* HfCrNSe₂ (space group R3̄m, #166): r2SCAN+rVV10 V/N 18 Å³/atom
* manganese molybdenum germanide Mn₂MoGe (space group Fm3̄m, #225), no spin: r²SCAN V/N 12 Å³/atom
* CuAl2S4 (space group Fd-3m): r²SCAN V/N 17 Å³/atom
* P3O7 (space group Pnma): r2SCAN+rVV10 V/N 12 Å³/atom